Calculated properties

Cs2InBr5 (space group I4mm) was studied in r2SCAN+rVV10, where its cell volume per atom equals 40.1 Å3/atom.